| Formula | Space group | Functional | Result | experiment |
|---|---|---|---|---|
| perovskite-type Rh₃CeB | - | GGA-PBEsol | theoretical density 10.47 g/cm3; average nearest-neighbor distance 2.262 Å; length of lattice vector a 4.178 Å; mean distance d_avg of the 12 nearest atoms from the Ce site 2.954 Å | a = 4.188 Å (anti-perovskite, X-ray diffraction) |
| CrHgTe4 | P2/m | GGA-PBEsol | theoretical density 7.693 g/cm3; average nearest-neighbor distance 2.687 Å; length of lattice vector a 5.415 Å; unit-cell edge length b 4.010 Å; unit cell dimension c 7.600 Å; conventional unit cell angle β 93.75 deg | - |
| rhombohedral Sn₂BiKO₆ | R3, rhombohedral | HSE | theoretical density 7.155 g/cm3; average nearest-neighbor distance 2.129 Å; length of lattice vector a 5.733 Å; unit cell dimension c 14.22 Å; mean distance d_avg of the 6 nearest atoms from the Sn site 2.074 Å | - |
| tetragonal PtAg | P4/mmm, tetragonal | GGA-PBEsol | theoretical density 16.02 g/cm3; average nearest-neighbor distance 2.746 Å; length of lattice vector a 2.746 Å; unit cell dimension c 4.165 Å; mean distance d_avg of the 12 nearest atoms from the Pt site 2.814 Å | - |
| tetragonal CuTa | P4/mmm, tetragonal | r²SCAN | theoretical density 13.70 g/cm3; average nearest-neighbor distance 2.748 Å; length of lattice vector a 2.775 Å; unit cell dimension c 3.848 Å; mean distance d_avg of the 14 nearest atoms from the Cu site 2.913 Å | - |
| orthorhombic divanadium carbide | Pnma, orthorhombic | GGA-PBEsol | theoretical density 5.909 g/cm3; average nearest-neighbor distance 1.995 Å; length of lattice vector a 9.988 Å; unit-cell edge length b 2.844 Å; unit cell dimension c 4.508 Å; mean distance d_avg of the 3 nearest atoms from the V site 2.008 Å | V2C (phase not stated): density 5.75 g/cm³ (specific gravity) |
| tetragonal InZn₂P₂ | I4/mmm, tetragonal | r²SCAN | theoretical density 5.178 g/cm3; average nearest-neighbor distance 2.607 Å; length of lattice vector a 3.808 Å; unit cell dimension c 13.60 Å; mean distance d_avg of the 4 nearest atoms from the P site 2.438 Å | - |
| monoclinic Bi₄P₄Se₈TeS₃ | Pm, monoclinic | rev-vdW-DF2 | theoretical density 5.885 g/cm3; average nearest-neighbor distance 2.544 Å; length of lattice vector a 7.114 Å; unit-cell edge length b 3.900 Å; unit cell dimension c 18.67 Å; conventional unit cell angle β 98.49 deg | - |